First-principles data

DFT (PBE) run on RuNbO4 [Cmmm, No. 65], pressurized to 5 GPa finished: unit-cell parameter a = 6.532 Å, b lattice parameter = 6.620 Å, length of lattice vector c = 3.101 Å, ρ = 6.390 g/cm3, avg. NN distance r_NN = 2.002 Å, shortest O nearest-neighbour distance = 1.992 Å
DFT (PBE) run on Zr2CrSi6 [C222, No. 21], biaxially strained by -1.2% in the (100) plane finished: electronic DOS in a window of about ±0.2 eV centered on the Fermi energy = 0.324 states/eV per atom, strain energy = 4.622 meV/atom, mean in-plane normal stress in the tension-positive convention = -4.201 GPa